Simulation summary

formula  case  method  Mo-N distance to the leaving ligand in the reactant [Å]  total Wiberg-Mayer bond order to the leaving ligand  relaxed force constant of the bond that breaks [N/m]  Bader charge on the leaving ligand in the reactant [e]  electronic dissociation energy to unrelaxed fragments [kJ/mol]
gas-phase reaction MoO2Cl2(NH3) → MoO2Cl2 + NH3  -  PBE0-D3(BJ)  2.296  0.35  100  0.16  131
the gas-phase reaction Mo(NH2)4 → Mo(NH2)3 + NH2  -  PBE0-D3(BJ)  1.925  1.08  348  -0.50  388
gas-phase reaction Mo(NH2)5 → Mo(NH2)4 + NH2  -  PBE0-D3(BJ)  1.976  0.93  300  -0.47  346
the gas-phase reaction MoCl5(hmds) → MoCl5 + hmds  hmds: bis(trimethylsilyl)amido  PBE0-D3(BJ)  1.861  1.38  375  0.01  380
gas-phase reaction Mo(CO)5(N2) → Mo(CO)5 + N2  -  PBE0-D3(BJ)  2.138  0.44  125  -0.16  97
gas-phase reaction Mo(NEtMe)6 → Mo(NEtMe)5 + NEtMe  -  PBE0-D3(BJ)  2.039  0.84  232  -0.42  236